With r2SCAN meta-GGA, we obtain for the Cd<sub>Sc</sub> defect in monoclinic MnScLi<sub>2</sub>S<sub>4</sub> (space group P2/m) (1 out of 4) an a-axis length of 6.251 angstrom, a b-axis lattice constant of 3.634 angstrom, a c of 6.375 angstrom, an average distance from the impurity site to the 6 nearest atoms of 2.653 angstrom and a per-atom volume change ΔV/V<sub>0</sub> of 0.318 %.

With r2SCAN meta-GGA, we obtain for the La<sub>Ca</sub> defect in rhombohedral Bi<sub>2</sub>CaLi<sub>2</sub>Na<sub>2</sub> (space group R-3m) (x_La = 14.3%) an a-axis length of 4.925 angstrom, a c of 26.72 angstrom, an average distance from the impurity site to the 14 nearest atoms of 3.520 angstrom and a per-atom volume change ΔV/V<sub>0</sub> of 0.694 %.

With r2SCAN meta-GGA, we obtain for rhombohedral La<sub>8</sub>SbP<sub>3</sub>Te<sub>4</sub> (space group R-3m) an a-axis length of 8.891 angstrom and a c of 22.39 angstrom.

Calculations on the Te<sub>Se</sub> defect (site 2 of 3) in monoclinic HfSe<sub>3</sub> (space group P2<sub>1</sub>/m) (1 out of 24) with r2SCAN+D3(BJ) yield an a-axis length of 5.406 angstrom, a b-axis lattice constant of 3.734 angstrom, a c of 9.521 angstrom, an average distance from the impurity site to its closest neighbour of 2.549 angstrom and a per-atom volume change ΔV/V<sub>0</sub> of 1.051 %.

Calculations on the Al<sub>Hg</sub> defect (site 1 of 3) in orthorhombic Zn<sub>2</sub>Hg<sub>5</sub>Te<sub>7</sub> (space group F222) (1 out of 10) with r2SCAN meta-GGA yield an a-axis length of 6.429 angstrom, a b-axis lattice constant of 6.428 angstrom, a c of 45.23 angstrom, an average distance from the impurity site to the 4 nearest atoms of 2.652 angstrom and a per-atom volume change ΔV/V<sub>0</sub> of -0.210 %.

With HSE06 hybrid DFT, we obtain for the F<sub>O</sub> defect (site 3 of 5) in triclinic VBiSrO<sub>5</sub> (space group P-1) (1 out of 20) an a-axis length of 5.847 angstrom, a b-axis lattice constant of 7.164 angstrom, a c of 7.154 angstrom, an average distance from the impurity site to the 2 nearest atoms of 2.365 angstrom and a per-atom volume change ΔV/V<sub>0</sub> of -0.695 %.

Calculations on tetragonal Al<sub>3</sub>CuPt<sub>2</sub> (space group P-4m2) with r2SCAN meta-GGA yield an a-axis length of 4.133 angstrom and a c of 5.887 angstrom.

Calculations on IrRhPd (space group P-3m1) with r2SCAN meta-GGA yield an a-axis length of 2.719 angstrom, a c of 13.36 angstrom, a ρ of 15.59 g/cm3, a mean nearest-neighbor separation of 2.691 angstrom and a min. internuclear distance of 2.677 angstrom.

Calculations on hexagonal VTa<sub>3</sub>N<sub>4</sub> (space group P-6m2) with r2SCAN meta-GGA yield an a-axis length of 2.899 angstrom, a c of 11.28 angstrom, a ρ of 13.14 g/cm3, a mean nearest-neighbor separation of 2.177 angstrom and a min. internuclear distance of 2.124 angstrom.

Calculations on the Gd<sub>Ca</sub> defect in orthorhombic perovskite ZrCaO<sub>3</sub> (1 out of 8) with DFT (PBEsol) yield an a-axis length of 5.753 angstrom, a b-axis lattice constant of 7.984 angstrom, a c of 5.558 angstrom, an average distance from the impurity site to the 8 nearest atoms of 2.504 angstrom and a per-atom volume change ΔV/V<sub>0</sub> of 0.400 %.

Calculations on the Pb<sub>Bi</sub> defect (site 2 of 3) in orthorhombic Bi<sub>3</sub>AgO<sub>4</sub>Br<sub>2</sub> (space group Amm2) (1 out of 9) with HSE06 hybrid DFT yield an a-axis length of 5.582 angstrom, a b-axis lattice constant of 5.593 angstrom, a c of 12.82 angstrom, an average distance from the impurity site to the 4 nearest atoms of 2.406 angstrom and a per-atom volume change ΔV/V<sub>0</sub> of 1.812 %.

Calculations on the Hg<sub>Cd</sub> defect in orthorhombic ordered Mg<sub>0.75</sub>Cd<sub>0.25</sub>O (space group Cmmm) (1 out of 4) with r2SCAN meta-GGA yield an a-axis length of 6.211 angstrom, a b-axis lattice constant of 8.746 angstrom, a c of 3.077 angstrom, an average distance from the impurity site to the 6 nearest atoms of 2.326 angstrom and a per-atom volume change ΔV/V<sub>0</sub> of 0.956 %.